First-principles data

the gas-phase reaction BH3 + H2S → BH2(SH) + H2 was studied in transition-state theory on ωB97M(2)//PBE0-D3(BJ) (remark: not checked against measurements; the barrier from the reactants' complex may be much higher), where its log10 of the rate per molecule in s⁻¹ under 100 Pa of the co-reactant (200 °C) equals 1.0, its log10 of the rate per molecule in s⁻¹ under 100 Pa of the co-reactant (300 °C) equals 1.4 and its log10 of the rate per molecule in s⁻¹ under 100 Pa of the co-reactant (400 °C) equals 1.7.
Within transition-state theory on CCSD(T)//PBE0-D3(BJ), the gas-phase reaction Mg(NEt2)2 + NH3 → Mg(NH2)(NEt2) + HNEt2 (remark: not checked against measurements; the saddle lies below the separated products; the reactants first form a complex; the barrier from the reactants' complex may be much higher) is found to have a log10 of the rate per molecule in s⁻¹ under 100 Pa of the co-reactant (200 °C) of 6.8, a log10 of the rate per molecule in s⁻¹ under 100 Pa of the co-reactant (300 °C) of 6.0 and a log10 of the rate per molecule in s⁻¹ under 100 Pa of the co-reactant (400 °C) of 5.4.
the gas-phase reaction Ni(MeCp)2 + H2 → Ni(MeCp)H + MeCpH was studied in transition-state theory on ωB97M(2)//PBE0-D3(BJ) (remark: not checked against measurements; the saddle lies below the separated products; oxidative addition wasn't searched), where its log10 of the rate per molecule in s⁻¹ under 100 Pa of the co-reactant (200 °C) equals -16.2, its log10 of the rate per molecule in s⁻¹ under 100 Pa of the co-reactant (300 °C) equals -12.7 and its log10 of the rate per molecule in s⁻¹ under 100 Pa of the co-reactant (400 °C) equals -10.2.
the gas-phase reaction Ge(OiPr)4 + NH3 → Ge(NH2)(OiPr)3 + iPrOH was studied in transition-state theory on PBE0-D3(BJ) (remark: not checked against measurements; the barrier from the reactants' complex may be much higher), where its log10 of the rate per molecule in s⁻¹ under 100 Pa of the co-reactant (200 °C) equals -5.8, its log10 of the rate per molecule in s⁻¹ under 100 Pa of the co-reactant (300 °C) equals -4.4 and its log10 of the rate per molecule in s⁻¹ under 100 Pa of the co-reactant (400 °C) equals -3.5.
Within transition-state theory on ωB97M(2)//PBE0-D3(BJ), the gas-phase reaction SiH3(NEt2) + H2O → SiH2(NEt2)(OH) + H2 (remark: not checked against measurements; the barrier from the reactants' complex may be much higher) is found to have a log10 of the rate per molecule in s⁻¹ under 100 Pa of the co-reactant (200 °C) of -12.8, a log10 of the rate per molecule in s⁻¹ under 100 Pa of the co-reactant (300 °C) of -10.3 and a log10 of the rate per molecule in s⁻¹ under 100 Pa of the co-reactant (400 °C) of -8.5.
Within transition-state theory on ωB97M(2)//PBE0-D3(BJ), the gas-phase reaction Bi(NMe2)3 + NH3 → Bi(NH2)(NMe2)2 + HNMe2 (remark: not checked against measurements; the barrier from the reactants' complex may be much higher) is found to have a log10 of the rate per molecule in s⁻¹ under 100 Pa of the co-reactant (200 °C) of -4.4, a log10 of the rate per molecule in s⁻¹ under 100 Pa of the co-reactant (300 °C) of -3.1 and a log10 of the rate per molecule in s⁻¹ under 100 Pa of the co-reactant (400 °C) of -2.2.
Within transition-state theory on PBE0-D3(BJ), the gas-phase reaction AlH3 + H2S → AlH2(SH) + H2 (remark: not checked against measurements; the barrier from the reactants' complex may be much higher) is found to have a log10 of the rate per molecule in s⁻¹ under 100 Pa of the co-reactant (200 °C) of 5.5, a log10 of the rate per molecule in s⁻¹ under 100 Pa of the co-reactant (300 °C) of 5.2 and a log10 of the rate per molecule in s⁻¹ under 100 Pa of the co-reactant (400 °C) of 5.0.
Within transition-state theory on r2SCAN-D4//PBE0-D3(BJ), the gas-phase reaction SiH2(NEt2)2 + HF → SiH2F(NEt2) + HNEt2 (remark: not checked against measurements; the barrier from the reactants' complex may be much higher) is found to have a log10 of the rate per molecule in s⁻¹ under 100 Pa of the co-reactant (200 °C) of 2.1, a log10 of the rate per molecule in s⁻¹ under 100 Pa of the co-reactant (300 °C) of 2.1 and a log10 of the rate per molecule in s⁻¹ under 100 Pa of the co-reactant (400 °C) of 2.1.
the gas-phase reaction Ga(iPr)3 + NH3 → Ga(iPr)2(NH2) + C3H8 was studied in transition-state theory on PBE0-D3(BJ) (remark: not checked against measurements; the barrier from the reactants' complex may be much higher), where its log10 of the rate per molecule in s⁻¹ under 100 Pa of the co-reactant (200 °C) equals -3.4, its log10 of the rate per molecule in s⁻¹ under 100 Pa of the co-reactant (300 °C) equals -2.3 and its log10 of the rate per molecule in s⁻¹ under 100 Pa of the co-reactant (400 °C) equals -1.6.
the gas-phase reaction InI3 + H2S → InI2(SH) + HI was studied in transition-state theory on ωB97M(2)//PBE0-D3(BJ) (remark: not checked against measurements; the saddle lies below the separated products; the barrier from the reactants' complex may be much higher), where its log10 of the rate per molecule in s⁻¹ under 100 Pa of the co-reactant (200 °C) equals -1.6, its log10 of the rate per molecule in s⁻¹ under 100 Pa of the co-reactant (300 °C) equals -0.8 and its log10 of the rate per molecule in s⁻¹ under 100 Pa of the co-reactant (400 °C) equals -0.3.
Within transition-state theory on r2SCAN-D4//PBE0-D3(BJ), the gas-phase reaction SnMe(NMe2)3 + H2O → Sn(NMe2)3(OH) + CH4 (remark: not checked against measurements; the barrier from the reactants' complex may be much higher) is found to have a log10 of the rate per molecule in s⁻¹ under 100 Pa of the co-reactant (200 °C) of -10.1, a log10 of the rate per molecule in s⁻¹ under 100 Pa of the co-reactant (300 °C) of -7.9 and a log10 of the rate per molecule in s⁻¹ under 100 Pa of the co-reactant (400 °C) of -6.4.
the gas-phase reaction Ir(allyl)(CO)2 + NH3 → Ir(NH2)(CO)2 + propene was studied in transition-state theory on r2SCAN-D4//PBE0-D3(BJ) (remark: not checked against measurements; the saddle lies below the separated products; the barrier from the reactants' complex may be much higher), where its log10 of the rate per molecule in s⁻¹ under 100 Pa of the co-reactant (200 °C) equals -2.0, its log10 of the rate per molecule in s⁻¹ under 100 Pa of the co-reactant (300 °C) equals -1.2 and its log10 of the rate per molecule in s⁻¹ under 100 Pa of the co-reactant (400 °C) equals -0.6.
Within transition-state theory on CCSD(T)//ωB97M-V, the gas-phase reaction AlMeCl2 + H2O → AlMeCl(OH) + HCl (remark: not checked against measurements; the saddle lies below the separated products; the reactants first form a complex; the barrier from the reactants' complex may be much higher) is found to have a log10 of the rate per molecule in s⁻¹ under 100 Pa of the co-reactant (200 °C) of 3.0, a log10 of the rate per molecule in s⁻¹ under 100 Pa of the co-reactant (300 °C) of 2.9 and a log10 of the rate per molecule in s⁻¹ under 100 Pa of the co-reactant (400 °C) of 2.9.
Within transition-state theory on ωB97M-V//PBE0-D3(BJ), the gas-phase reaction Bi(NEtMe)3 + NH3 → Bi(NH2)(NEtMe)2 + HNEtMe (remark: not checked against measurements; the barrier from the reactants' complex may be much higher) is found to have a log10 of the rate per molecule in s⁻¹ under 100 Pa of the co-reactant (200 °C) of -4.7, a log10 of the rate per molecule in s⁻¹ under 100 Pa of the co-reactant (300 °C) of -3.5 and a log10 of the rate per molecule in s⁻¹ under 100 Pa of the co-reactant (400 °C) of -2.6.
Within transition-state theory on CCSD(T)//PBE0-D3(BJ), the gas-phase reaction SnBr4 + HF → SnFBr3 + HBr (remark: not checked against measurements; the barrier from the reactants' complex may be much higher) is found to have a log10 of the rate per molecule in s⁻¹ under 100 Pa of the co-reactant (200 °C) of -6.0, a log10 of the rate per molecule in s⁻¹ under 100 Pa of the co-reactant (300 °C) of -4.3 and a log10 of the rate per molecule in s⁻¹ under 100 Pa of the co-reactant (400 °C) of -3.1.
the gas-phase reaction Zr(NEtMe)4 + HF → ZrF(NEtMe)3 + HNEtMe was studied in transition-state theory on ωB97M(2)//PBE0-D3(BJ) (remark: not checked against measurements; the reactants first form a complex; the barrier from the reactants' complex may be much higher), where its log10 of the rate per molecule in s⁻¹ under 100 Pa of the co-reactant (200 °C) equals 6.7, its log10 of the rate per molecule in s⁻¹ under 100 Pa of the co-reactant (300 °C) equals 5.9 and its log10 of the rate per molecule in s⁻¹ under 100 Pa of the co-reactant (400 °C) equals 5.3.
the gas-phase reaction Ga(OMe)3 + NH3 → Ga(NH2)(OMe)2 + MeOH was studied in transition-state theory on r2SCAN-D4//PBE0-D3(BJ) (remark: not checked against measurements; the saddle lies below the separated products; the reactants first form a complex; the barrier from the reactants' complex may be much higher), where its log10 of the rate per molecule in s⁻¹ under 100 Pa of the co-reactant (200 °C) equals 5.9, its log10 of the rate per molecule in s⁻¹ under 100 Pa of the co-reactant (300 °C) equals 5.3 and its log10 of the rate per molecule in s⁻¹ under 100 Pa of the co-reactant (400 °C) equals 4.9.
the gas-phase reaction SiCl4 + NH3 → SiCl3(NH2) + HCl was studied in transition-state theory on ωB97M-V//PBE0-D3(BJ) (remark: not checked against measurements; the barrier from the reactants' complex may be much higher), where its log10 of the rate per molecule in s⁻¹ under 100 Pa of the co-reactant (200 °C) equals -5.3, its log10 of the rate per molecule in s⁻¹ under 100 Pa of the co-reactant (300 °C) equals -3.9 and its log10 of the rate per molecule in s⁻¹ under 100 Pa of the co-reactant (400 °C) equals -2.9.
the gas-phase reaction Nb(OEt)5 + H2 → NbH(OEt)4 + EtOH was studied in transition-state theory on CCSD(T)//PBE0-D3(BJ) (remark: not checked against measurements; the saddle lies below the separated products), where its log10 of the rate per molecule in s⁻¹ under 100 Pa of the co-reactant (200 °C) equals -8.9, its log10 of the rate per molecule in s⁻¹ under 100 Pa of the co-reactant (300 °C) equals -6.8 and its log10 of the rate per molecule in s⁻¹ under 100 Pa of the co-reactant (400 °C) equals -5.3.
the gas-phase reaction Mo(NEt2)6 + NH3 → Mo(NH2)(NEt2)5 + HNEt2 was studied in transition-state theory on ωB97M(2)//PBE0-D3(BJ) (remark: not checked against measurements; a species has a lower, rearranged form; the barrier from the reactants' complex may be much higher), where its log10 of the rate per molecule in s⁻¹ under 100 Pa of the co-reactant (200 °C) equals -32.0, its log10 of the rate per molecule in s⁻¹ under 100 Pa of the co-reactant (300 °C) equals -26.1 and its log10 of the rate per molecule in s⁻¹ under 100 Pa of the co-reactant (400 °C) equals -22.0.
Within transition-state theory on r2SCAN-D4//PBE0-D3(BJ), the gas-phase reaction Nb(OtBu)5 + NH3 → Nb(NH2)(OtBu)4 + tBuOH (remark: not checked against measurements; the saddle lies below the separated products; the barrier from the reactants' complex may be much higher) is found to have a log10 of the rate per molecule in s⁻¹ under 100 Pa of the co-reactant (200 °C) of -0.4, a log10 of the rate per molecule in s⁻¹ under 100 Pa of the co-reactant (300 °C) of -0.1 and a log10 of the rate per molecule in s⁻¹ under 100 Pa of the co-reactant (400 °C) of 0.1.
Within transition-state theory on ωB97M(2)//PBE0-D3(BJ), the gas-phase reaction MoOCl4 + H2O → MoOCl3(OH) + HCl (remark: not checked against measurements; the barrier from the reactants' complex may be much higher) is found to have a log10 of the rate per molecule in s⁻¹ under 100 Pa of the co-reactant (200 °C) of -0.1, a log10 of the rate per molecule in s⁻¹ under 100 Pa of the co-reactant (300 °C) of 0.4 and a log10 of the rate per molecule in s⁻¹ under 100 Pa of the co-reactant (400 °C) of 0.8.
Within transition-state theory on CCSD(T)//PBE0-D3(BJ), the gas-phase reaction SiEt4 + NH3 → SiEt3(NH2) + C2H6 (remark: not checked against measurements; the barrier from the reactants' complex may be much higher) is found to have a log10 of the rate per molecule in s⁻¹ under 100 Pa of the co-reactant (200 °C) of -22.7, a log10 of the rate per molecule in s⁻¹ under 100 Pa of the co-reactant (300 °C) of -18.2 and a log10 of the rate per molecule in s⁻¹ under 100 Pa of the co-reactant (400 °C) of -15.0.
Within transition-state theory on ωB97M-V//PBE0-D3(BJ), the gas-phase reaction GaF3 + H2O → GaF2(OH) + HF (remark: not checked against measurements; the saddle lies below the separated products; the reactants first form a complex; the barrier from the reactants' complex may be much higher) is found to have a log10 of the rate per molecule in s⁻¹ under 100 Pa of the co-reactant (200 °C) of 5.7, a log10 of the rate per molecule in s⁻¹ under 100 Pa of the co-reactant (300 °C) of 5.9 and a log10 of the rate per molecule in s⁻¹ under 100 Pa of the co-reactant (400 °C) of 5.5.
Within transition-state theory on ωB97M(2)//PBE0-D3(BJ), the gas-phase reaction Ge(OEt)4 + HF → GeF(OEt)3 + EtOH (remark: not checked against measurements; the barrier from the reactants' complex may be much higher) is found to have a log10 of the rate per molecule in s⁻¹ under 100 Pa of the co-reactant (200 °C) of -0.3, a log10 of the rate per molecule in s⁻¹ under 100 Pa of the co-reactant (300 °C) of 0.2 and a log10 of the rate per molecule in s⁻¹ under 100 Pa of the co-reactant (400 °C) of 0.6.
Within transition-state theory on ωB97M(2)//PBE0-D3(BJ), the gas-phase reaction Cu(dmap)2 + HF → CuF(dmap) + Hdmap (dmap: 1-dimethylamino-2-propoxo) (remark: not checked against measurements; the saddle lies below the separated products; the reactants first form a complex; the barrier from the reactants' complex may be much higher) is found to have a log10 of the rate per molecule in s⁻¹ under 100 Pa of the co-reactant (200 °C) of 4.0, a log10 of the rate per molecule in s⁻¹ under 100 Pa of the co-reactant (300 °C) of 5.1 and a log10 of the rate per molecule in s⁻¹ under 100 Pa of the co-reactant (400 °C) of 5.8.
the gas-phase reaction Se(OMe)2 + H2O → Se(OH)(OMe) + MeOH was studied in transition-state theory on PBE0-D3(BJ) (remark: not checked against measurements; the barrier from the reactants' complex may be much higher), where its log10 of the rate per molecule in s⁻¹ under 100 Pa of the co-reactant (200 °C) equals -9.8, its log10 of the rate per molecule in s⁻¹ under 100 Pa of the co-reactant (300 °C) equals -7.6 and its log10 of the rate per molecule in s⁻¹ under 100 Pa of the co-reactant (400 °C) equals -6.1.
the gas-phase reaction AlH3(NEtMe2) + HF → AlH2F(NEtMe2) + H2 was studied in transition-state theory on PBE0-D3(BJ) (remark: not checked against measurements; the reactants first form a complex; the barrier from the reactants' complex may be much higher), where its log10 of the rate per molecule in s⁻¹ under 100 Pa of the co-reactant (200 °C) equals 2.9, its log10 of the rate per molecule in s⁻¹ under 100 Pa of the co-reactant (300 °C) equals 2.8 and its log10 of the rate per molecule in s⁻¹ under 100 Pa of the co-reactant (400 °C) equals 2.7.
Within transition-state theory on ωB97M-V//PBE0-D3(BJ), the gas-phase reaction Sn(dmamp)2 + NH3 → Sn(NH2)(dmamp) + Hdmamp (dmamp: 1-dimethylamino-2-methyl-2-propoxo) (remark: not checked against measurements; the saddle lies below the separated products; the barrier from the reactants' complex may be much higher) is found to have a log10 of the rate per molecule in s⁻¹ under 100 Pa of the co-reactant (200 °C) of -4.3, a log10 of the rate per molecule in s⁻¹ under 100 Pa of the co-reactant (300 °C) of -3.2 and a log10 of the rate per molecule in s⁻¹ under 100 Pa of the co-reactant (400 °C) of -2.3.
Within transition-state theory on PBE0-D3(BJ), the gas-phase reaction Ga(dmap) + H2O → Ga(OH) + Hdmap (dmap: 1-dimethylamino-2-propoxo) (remark: not checked against measurements; the saddle lies below the separated products; the reactants first form a complex; the barrier from the reactants' complex may be much higher) is found to have a log10 of the rate per molecule in s⁻¹ under 100 Pa of the co-reactant (200 °C) of 3.7, a log10 of the rate per molecule in s⁻¹ under 100 Pa of the co-reactant (300 °C) of 3.4 and a log10 of the rate per molecule in s⁻¹ under 100 Pa of the co-reactant (400 °C) of 3.2.
Within transition-state theory on CCSD(T)//PBE0-D3(BJ), the gas-phase reaction WCl4 + NH3 → WCl3(NH2) + HCl (remark: not checked against measurements; the barrier from the reactants' complex may be much higher) is found to have a log10 of the rate per molecule in s⁻¹ under 100 Pa of the co-reactant (200 °C) of -2.0, a log10 of the rate per molecule in s⁻¹ under 100 Pa of the co-reactant (300 °C) of -1.0 and a log10 of the rate per molecule in s⁻¹ under 100 Pa of the co-reactant (400 °C) of -0.3.
the gas-phase reaction Bi(OtBu)3 + NH3 → Bi(NH2)(OtBu)2 + tBuOH was studied in transition-state theory on ωB97M(2)//PBE0-D3(BJ) (remark: not checked against measurements; the barrier from the reactants' complex may be much higher), where its log10 of the rate per molecule in s⁻¹ under 100 Pa of the co-reactant (200 °C) equals -6.3, its log10 of the rate per molecule in s⁻¹ under 100 Pa of the co-reactant (300 °C) equals -4.9 and its log10 of the rate per molecule in s⁻¹ under 100 Pa of the co-reactant (400 °C) equals -3.9.